Calculated properties

Crystal, Space group, Functional, Result
La3Pt2Ag2Ge4, Immm, r2SCAN, heat of formation -0.89 eV per atom
CsLiPbBr4, P21/m, r2SCAN + spin-orbit coupling, spin-splitting energy ΔE (VB) 0.00 meV; spin-splitting coefficient αVB 0.00 eV Å; spin splitting ΔCB 0.00 meV; linear spin-splitting coefficient of the conduction band 0.00 eV Å
C7H6N4, P21/c, r2SCAN+rVV10, computed band gap 3.41 eV
C9H4MnN2O4, P21/c, r2SCAN+rVV10, computed band gap 2.37 eV
HfZrCu, P4/mmm, r2SCAN, K0 121 GPa
CaPtAu2, P4/mmm, HSE06, computed band gap 0.00 eV
C14H38N8NiO12, P-1, r2SCAN+rVV10, saturation magnetization 0.040 T
V5Cr4Ru, P4/mmm, r2SCAN, real part of the relative permittivity at 633 nm 18; ε″(633 nm) 31
Ca5PdGa2, I4/mcm, r2SCAN, heat of formation -0.44 eV per atom
NaTl3U2Te6, C2/m, r2SCAN+rVV10, DOS at the Fermi level (SOC included) 0.18 per eV per atom
ordered Ba0.2Sr0.8S, Immm, r2SCAN+rVV10, electron density-of-states effective mass 1.1 mₑ; 300 K effective density of conduction-band states NC 2.8e+19 per cm³; energy of the next conduction band above the lowest one 0.08 eV; effective mass of holes 0.91 mₑ; hole DOS effective mass 1.8 mₑ; VB effective density of states at 300 K 6e+19 per cm³
KAlSn2F8, P-1, r2SCAN, energy offset between the first and second valence bands 0.77 eV